DFT results

HfO2 (11-1) (P21/c) grown on Y2SiO5 (10-1) (C2/c)
functional: r2SCAN+rVV10 with HSE06 band edges
hole barrier from the film into the substrate: 0.464 eV
electron barrier from the substrate into the film: -0.431 eV

AgCuS (110) (Cmcm) grown on CuInS2 (110) (I-42d)
functional: r2SCAN+rVV10 with HSE06 band edges
hole barrier from the film into the substrate: 0.348 eV
electron barrier from the substrate into the film: 0.288 eV

Pbam PbZrO3(100) on P4/nmm LaCuOSe(102)
functional: r2SCAN+rVV10 with HSE06 band edges
hole barrier from the film into the substrate: -0.852 eV
electron barrier from the substrate into the film: 0.0579 eV

Fm-3m ScN(100) on Fm-3m MgO(100)
functional: r2SCAN+rVV10 with HSE06 band edges
hole barrier from the film into the substrate: 2.31 eV
electron barrier from the substrate into the film: -3.46 eV

Cu2CdSnS4 (001) (I-42m) grown on GaAs (100) (F-43m)
functional: r2SCAN+rVV10 with HSE06 band edges
hole barrier from the film into the substrate: -1.21 eV
electron barrier from the substrate into the film: -1.44 eV

NaCl (100) (Fm-3m) grown on FeP2 (101) (Pnnm)
functional: r2SCAN+rVV10 with HSE06 band edges
hole barrier from the film into the substrate: -2.52 eV
electron barrier from the substrate into the film: 2.55 eV

Cu3NbSe4 (110) (P-43m) grown on SnO2 (100) (P42/mnm)
functional: r2SCAN+rVV10 with HSE06 band edges
hole barrier from the film into the substrate: 2.75 eV
electron barrier from the substrate into the film: 2.05 eV

Li2CeP2 (0001) (P-3m1) grown on MgO (100) (Fm-3m)
functional: r2SCAN+rVV10 with HSE06 band edges
hole barrier from the film into the substrate: 2.54 eV
electron barrier from the substrate into the film: -2.71 eV

LaOS (201) (Cmce) grown on LiO (10-12) (P63/mmc), fit 2
functional: r2SCAN+rVV10 with HSE06 band edges
hole barrier from the film into the substrate: 1.27 eV
electron barrier from the substrate into the film: -0.583 eV

SnSe2 (0001) (P-3m1) grown on AlInN2 (110) (Pmc21) [wurtzite (10-10)]
functional: r2SCAN+rVV10 with HSE06 band edges
hole barrier from the film into the substrate: 0.456 eV
electron barrier from the substrate into the film: -0.790 eV

Cs2PtC2 (10-10) (P-3m1) grown on TiO2 (101) (I41/amd)
functional: r2SCAN+rVV10 with HSE06 band edges
hole barrier from the film into the substrate: 3.22 eV
electron barrier from the substrate into the film: 1.15 eV

Sr2Ta2O7 (010) (Cmcm) grown on BaSrTi2O6 (100) (I4mm) [perovskite (110)]
functional: r2SCAN+rVV10 with HSE06 band edges
hole barrier from the film into the substrate: -0.845 eV
electron barrier from the substrate into the film: 0.207 eV

AlGa3N4 (010) (Cm) [wurtzite (11-20)] grown on ZnGa2S4 (100) (I-4)
functional: r2SCAN+rVV10 with HSE06 band edges
hole barrier from the film into the substrate: 1.79 eV
electron barrier from the substrate into the film: 1.95 eV

SnNb2O6 (100) (C2/c) grown on Ca3Ti2O7 (110) (Cmc21)
functional: r2SCAN+rVV10 with HSE06 band edges
hole barrier from the film into the substrate: 1.65 eV
electron barrier from the substrate into the film: 0.0973 eV

RbHgF3 (100) (Pm-3m) grown on GaBO3 (10-14) (R-3c)
functional: r2SCAN+rVV10 with HSE06 band edges
hole barrier from the film into the substrate: 0.483 eV
electron barrier from the substrate into the film: -3.60 eV

GaN (11-20) (P63mc) grown on Cu2ZnSnS4 (001) (I-4), fit 3
functional: r2SCAN+rVV10 with HSE06 band edges
hole barrier from the film into the substrate: -0.395 eV
electron barrier from the substrate into the film: 1.47 eV